Simulation summary

compound & symmetry & method & remark & result \\
\hline
TlSrSmBr$_6$ & P$\bar{3}$1c & r²SCAN+rVV10 & 4f levels left out & E above hull 65 meV/atom; calculated density 4.49 g/cm^3; spin-orbit-corrected formation energy per atom -1.915 eV/atom \\
Mg2Ni6C & Fm-3m & r²SCAN & - & average Bader volume per Mg atom 5.0 Å³; average Bader volume per Ni atom 13.5 Å³; average Bader volume per C atom 8.0 Å³ \\
DyHoCF$_2$ & P3m1 & r²SCAN & 4f levels left out & E above hull 0.0 meV/atom; calculated density 8.69 g/cm^3 \\
Ba$_2$MnPoO$_6$ & Fm$\bar{3}$m & r²SCAN & - & T$_{CW}$ -130 K \\
ZrRhIr$_2$ & P4/mmm & r²SCAN & - & PDOS(E$_F$) of zirconium 4d orbitals per eV per atom of Zr 0.38; PDOS(E$_F$) of rhodium 4d orbitals per eV per atom of Rh 0.55; PDOS(E$_F$) of iridium 5d orbitals per eV per atom of Ir 0.63 \\
CaPtAl$_4$Ge$_2$ & R$\bar{3}$m & r²SCAN & - & single-crystal elastic constant C11 139 GPa; single-crystal elastic constant C12 49.1 GPa; single-crystal elastic constant C13 53.7 GPa; single-crystal elastic constant C33 120 GPa; single-crystal elastic constant C44 42.0 GPa; single-crystal elastic constant C14 13.5 GPa \\
Ba$_3$LaIr$_2$O$_9$ & P6$_3$/mmc & r²SCAN & - & nearest-neighbour bond length d(Ir–O) 1.94 Å; nearest-neighbour bond length d(La–O) 2.33 Å; nearest-neighbour bond length d(Ba–O) 2.83 Å \\
PbLuAuS$_3$ & Cmcm & r²SCAN shifted to the HSE06 gap + spin-orbit coupling & - & zero-frequency electronic refractive index 2.98; high-frequency dielectric constant 8.88; 589 nm refractive index 3.67; birefringence in the long-wavelength limit 0.164; birefringence at 589 nm 0.524; threshold energy for direct absorption of 1 per micrometer 2.04 eV \\
YbMoO$_4$Cl & P$\bar{1}$ & r²SCAN shifted to the HSE06 gap & - & index of refraction at 50° to the b-axis for a wavelength of 589 nm 1.85; 589 nm refractive index for polarization 11° off the c-axis 1.94; refractive index for 589 nm light polarised at an angle of 34° to the a-axis 1.97 \\
GaGeBr$_3$ & Cmcm & HSE & - & computed smallest direct gap 2.67 eV; computed band gap with SOC 2.42 eV \\
Ni$_5$PdZn$_6$ & Cmmm & r²SCAN & - & average Bader volume per Ni atom 12.2 Å³; average Bader volume per Pd atom 16.0 Å³; average Bader volume per Zn atom 11.2 Å³ \\
Li$_2$Tm$_3$Ge$_3$ & Cmcm & r²SCAN & metallic, and in good metals electrons carry most of the heat & Pugh's ductility index (B/G) 1.31; longitudinal acoustic velocity 4.18 km s⁻¹; shear wave velocity 2.57 km s⁻¹; Debye sound velocity v$_D$ 2.84 km s⁻¹; T$_D$ 311 K; glass limit of κ$_{lat}$ 0.70 W/m-K \\
CaAmV$_2$O$_8$ & I$\bar{4}$m2 & r²SCAN shifted to the HSE06 gap & - & computed optical absorption onset relative to E$_g$ 0.02 eV; threshold energy for direct absorption of 10 per micrometer 2.23 eV; linear absorption coefficient (direct transitions, 589 nm) 0.00 per μm; theoretical maximum power conversion efficiency of a 0.5 μm thick solar cell from direct absorption 18.2 % \\
CsHg2Np3Cl12 & C2/m & r²SCAN+U & - & neptunium 5f band centre (filled states only, Fermi level at zero) -1.42 eV; occupation n_3p per Cl atom 5.4; chlorine 3p band centre (filled states only, Fermi level at zero) -3.25 eV \\
Ra2NpO2(PO4)2 & C2/m & r²SCAN+U & - & average Bader volume per Ra atom 28.8 Å³; average Bader volume per Np atom 14.7 Å³; average Bader volume per P atom 2.9 Å³; average Bader volume per O atom 16.5 Å³ \\
EuNb8O14 & Pbam & r²SCAN & - & Eu-site V$_{zz}$ -11.6 ×10²¹ V/m²; Eu quadrupolar asymmetry parameter η$_Q$ 0.26; magnitude of the Eu quadrupole coupling constant 254 MHz; max. NQR freq. (Eu) 75.3 MHz \\
Ca$_2$Ir$_3$ & Immm & r²SCAN & - & modulus of the Ir atomic spin moment with SO coupling 0.48 μB \\
Rh$_3$Sn$_2$ & P$\bar{3}$m1 & r²SCAN & - & PDOS(E$_F$) of rhodium 4d orbitals per eV per atom of Rh 0.36; PDOS(E$_F$) of tin 5s orbitals per eV per atom of Sn 0.029; PDOS(E$_F$) of tin 5p orbitals per eV per atom of Sn 0.092 \\
Ni$_{14}$CuZn & Amm2 & r²SCAN & - & average Bader volume per Ni atom 10.7 Å³; average Bader volume per Cu atom 10.6 Å³; average Bader volume per Zn atom 10.3 Å³ \\
K$_2$Pt(NO$_2$)$_4$Br$_2$ & P2$_1$/c & r²SCAN & - & Pugh's ductility index (B/G) 1.75; longitudinal acoustic velocity 3.04 km s⁻¹; shear wave velocity 1.73 km s⁻¹; Debye sound velocity v$_D$ 1.93 km s⁻¹; T$_D$ 223 K; glass limit of κ$_{lat}$ 0.55 W/m-K \\
Sn$_3$Te$_2$S & Immm & r²SCAN+rVV10 & - & modulus of rigidity (G) 29.6 GPa; Young's modulus of elasticity 74.0 GPa; Poisson coefficient 0.25; calculated density 6.11 g/cm^3; bulk modulus −V(∂P/∂V) 49.8 GPa; universal elastic anisotropy (A$_U$) 2.6 \\
CsTmP4O12·6H2O & C2/c & r²SCAN & - & enthalpy of formation -1.9 eV/atom \\
Ba$_2$Pt$_4$Ga$_3$Sb & P$\bar{4}$m2 & r²SCAN & - & nearest-neighbour bond length d(Pt–Ga) 2.59 Å; nearest-neighbour bond length d(Pt–Sb) 2.66 Å; nearest-neighbour bond length d(Ba–Pt) 3.38 Å \\
Gd$_2$Cu(SO$_4$)$_2$(TeO$_3$)$_2$ & P$\bar{1}$ & r²SCAN+U & - & occupation n_2p per O atom 4.9; barycentre of the filled part of the O 2p band referenced to the valence band edge E$_v$ -2.95 eV \\